DFT (PBEsol) run on Hf4AuS8 (F-43m) finished: min. optical phonon freq. at Γ (imag. as negative) = 55.34 cm^-1
r2SCAN meta-GGA run on orthorhombic CaIrRu (No. 74) finished: atomic volume = 18 Å³/atom